Computed values

| Compound | Symmetry | System | Theory | Remark | Formation enthalpy [eV] |
|---|---|---|---|---|---|
| Al2InN3 | Cmc2_1 | neutral indium-on-aluminum antisite (In_Al) (site 1 of 2), supercell size: 24 atoms, reference: pure elements | DFT-PBE | doubtful: it includes the strain energy of another functional's geometry | 3.5 |
| Mo3ReTe8 | Pmm2 | neutral Mo vacancy (site 3 of 3), 24-atom cell, from the pure elements | r2SCAN+rVV10 | - | 3.2 |
| GaInAs2 | P3m1 | neutral arsenic-on-indium antisite (As_In), supercell size: 36 atoms, reference: pure elements | DFT-PBEsol | - | 1.4 |
| gallium(III) arsenide | Cmc2_1 | neutral vacant gallium site (Va_Ga), As-rich chemical potentials, 32 atoms per supercell, biaxial ε_∥ = +1% in (10-10) | DFT-PBEsol | - | 2.6 |
| CoAuAs2 | P-3m1 | neutral vacant arsenic site (Va_As), supercell size: 36 atoms, reference: pure elements | PET-OMat-S (machine-learned potential) | - | 1.1 |
| SnSi4C5 | I-4 | neutral tin-on-carbon antisite (Sn_C) (next to 4 Si), supercell size: 40 atoms, reference: pure elements | DFT-PBEsol | - | 6.1 |
| zincblende gallium(III) phosphide | F-43m | neutral gallium self-interstitial (Ga_i), 32-atom simulation cell, P-rich chemical potentials | DFT-r2SCAN | doubtful: it includes the strain energy of another functional's geometry | 5.2 |
| In2AsSb | R3m | neutral In vacancy (next to 3 As and 1 Sb), 32-atom cell, from the pure elements | DFT-PBE | doubtful: it includes the strain energy of another functional's geometry | 2.1 |
| AlGa7P8 | P3m1 | neutral aluminum-on-phosphorus antisite (Al_P) (site 1 of 8), supercell size: 48 atoms, reference: pure elements | MACE-MPA-0 (machine-learned potential) | - | 2.0 |
| MgAl3 | Cmmm | neutral Mg vacancy, 32-atom cell, Al-rich | DFT-PBEsol | - | 0.9 |
| Al6Pt3Co | P3m1 | neutral vacant aluminum site (Va_Al) (site 1 of 6), supercell size: 30 atoms, reference: pure elements | DFT-PBEsol | - | 3.1 |
| antifluorite lithium selenide | Fm-3m | neutral selenium self-interstitial (Se_i), 48-atom simulation cell, Se-rich chemical potentials | DFT (LDA) | doubtful: it includes the strain energy of another functional's geometry | 1.4 |
| C15 Co2Ti | - | neutral titanium-on-cobalt antisite (Ti_Co), 24-atom simulation cell, Co-rich chemical potentials | SevenNet-l3i5 (machine-learned potential) | - | 1.1 |
| MoWS4 | Pmma | neutral interstitial copper (Cu_i), supercell size: 24 atoms, reference: pure elements | DFT-PBEsol | doubtful: it includes the strain energy of another functional's geometry | 1.5 |
| cesium silver indium chloride double perovskite | Fm-3m | neutral indium self-interstitial (In_i), supercell size: 30 atoms, reference: pure elements | DFT-PBEsol | - | 1.7 |
| SiGe | P1 | neutral Si vacancy (site 4 of 4), 32-atom cell, Si-rich | MACE-MPA-0 (machine-learned potential) | - | 1.9 |
| cubic BaF2 | Fm-3m | neutral Li interstitial, 24-atom cell, F-rich | PBE+D4 | doubtful: it includes the strain energy of another functional's geometry | 2.1 |
| Ga2SeS | P-3m1 | neutral vacant gallium site (Va_Ga) (site 4 of 4), supercell size: 48 atoms, reference: pure elements | PET-OMat-S+D3(BJ) (machine-learned potential) | - | 2.6 |
| In3Ga2As5 | Cm | neutral vacant gallium site (Va_Ga) (site 1 of 2), supercell size: 40 atoms, reference: pure elements | DFT-PBEsol | doubtful | 3.0 |
| Ge5Si2C | P3m1 | neutral C-on-Si antisite (site 1 of 2), 32-atom cell, from the pure elements | DFT-PBE | doubtful: it includes the strain energy of another functional's geometry | 1.2 |
| willemite-II silicon nitride | - | neutral vacant nitrogen site (Va_N), 28-atom simulation cell, N-rich chemical potentials | DFT-PBE | - | 5.2 |
| Mg3Sr3N4 | P2/m | neutral interstitial hydrogen (H_i), supercell size: 30 atoms, reference: pure elements | DFT-PBE | - | -0.5 |
| Al2SeS | - | neutral vacant selenium site (Va_Se) in a sheet, supercell size: 36 atoms, reference: pure elements | PET-OMat-S (machine-learned potential) | - | 2.9 |
| β-Zr2N2S | - | neutral zirconium self-interstitial (Zr_i), supercell size: 40 atoms, reference: pure elements | DFT (LDA) | doubtful: it includes the strain energy of another functional's geometry | 3.2 |
| Hf2Rb2O5 | P4/mmm | neutral vacant hafnium site (Va_Hf), supercell size: 36 atoms, reference: pure elements | DFT-PBEsol | - | 14.5 |
| orthorhombic ruthenium diboride | - | neutral boron-on-ruthenium antisite (B_Ru), 24-atom simulation cell, Ru-rich chemical potentials | DFT-r2SCAN | - | 4.9 |
| Al2FeB6 | C2/m | neutral boron-on-aluminum antisite (B_Al), supercell size: 27 atoms, reference: pure elements | DFT-PBE | doubtful: it includes the strain energy of another functional's geometry | 2.3 |
| 2H-MoTe2 | P63/mmc | neutral Mo vacancy, under +1% of biaxial strain in the (0001) plane, 24-atom cell, Mo-rich | DFT (LDA) | doubtful: it includes the strain energy of another functional's geometry | 3.0 |
| Nb4GaSe8 | F-43m | neutral gallium-on-niobium antisite (Ga_Nb), supercell size: 26 atoms, reference: pure elements | DFT (LDA) | doubtful: it includes the strain energy of another functional's geometry | 1.3 |
| face-centered cubic cobalt | - | neutral interstitial nitrogen (N_i), supercell size: 27 atoms, reference: pure elements | DFT-r2SCAN | - | 1.2 |
| W4Nb | I4/mmm | neutral vacant tungsten site (Va_W) (next to 8 W), 25-atom simulation cell, W-rich chemical potentials | rev-vdW-DF2 | doubtful: it includes the strain energy of another functional's geometry | 4.4 |
| InScYN3 | P3m1 | neutral yttrium-on-indium antisite (Y_In), supercell size: 24 atoms, reference: pure elements | PET-OMat-S (machine-learned potential) | - | -3.9 |